the Si(001)–ReSi interface, with segregated C was studied in r²SCAN, where its specific interfacial energy equals 1.52 J m⁻².
the diamond(001)–NbB2 interface was studied in r²SCAN, where its specific interfacial energy equals 4.33 J m⁻².
Gd5Si3 on Si(111), with segregated Pd was studied in r²SCAN, where its specific interfacial energy equals -0.43 J m⁻².
the diamond(111)–TaMoN interface was studied in r²SCAN, where its specific interfacial energy equals 1.42 J m⁻².
PdZn on diamond(001) was studied in r²SCAN, where its specific interfacial energy equals 4.38 J m⁻².
Within r²SCAN, the 3C-SiC(001)–RhSn interface is found to have a specific interfacial energy of 1.53 J m⁻².
Within r²SCAN, Ti5Si3 on CdSe(0001) is found to have a specific interfacial energy of -0.27 J m⁻².
YIr2 on diamond(110) was studied in r²SCAN, where its specific interfacial energy equals 4.55 J m⁻².
Within r²SCAN, the Ga2AsSb(110)–Cu2Sb interface is found to have a specific interfacial energy of 0.53 J m⁻².
the InAlAs2(001)–Tb interface was studied in r²SCAN, where its specific interfacial energy equals -3.34 J m⁻².
Within r²SCAN, AuGa on Ge(110) is found to have a specific interfacial energy of 0.64 J m⁻².
the β-Ga2O3(100)–WNi4 interface was studied in r²SCAN, where its specific interfacial energy equals 2.47 J m⁻².
Within r²SCAN, the InAlAs2(001)–V3Pt interface is found to have a specific interfacial energy of 1.10 J m⁻².
Within r²SCAN, the 6H-SiC(000-1)–LaH2 interface is found to have a specific interfacial energy of 1.64 J m⁻².
Within r²SCAN, the Si(001)–PtIn2 interface is found to have a specific interfacial energy of 0.62 J m⁻².
Within r²SCAN, the AlSb(001)–Pd3B interface is found to have a specific interfacial energy of -0.27 J m⁻².